AgAl [P63/mmc] by PET-OMat-S (machine-learned potential) => shear modulus (Hill average) 27.36 GPa, Young's modulus (Hill average) 74.22 GPa, elastic constant C11 112.5 GPa, elastic constant C12 77.11 GPa, elastic constant C13 56.75 GPa, elastic constant C33 175.2 GPa